DFT results

When a neutral Zr vacancy (VZr) (8-fold site) in tetragonal TiZr3O8 (No. 121) (supercell size: 24 atoms) is calculated with GGA-PBE, the net magnetic moment of the simulation cell (spin only) is 4 μB and the maximum local spin moment is 0.471 μB.

When Cl substituting for O (site 2 of 3) in HfTi3O8 (C222) (1 in 24) is calculated with DFT-LDA (remark: doubtful), the net magnetic moment of the simulation cell (spin only) is 0.235 μB and the maximum local spin moment is 0.037 μB.